First-principles data

Task: estimate the r²SCAN result for monoclinic AsGa2InP2 (Cc).
Answer: density ρ 4.762 g/cc, mean nearest-neighbour (NN) spacing 2.413 angstrom, a 6.943 angstrom, length of lattice vector b 12.05 angstrom, unit cell dimension c 6.909 angstrom and lattice parameter β (conventional cell) 109.2 degrees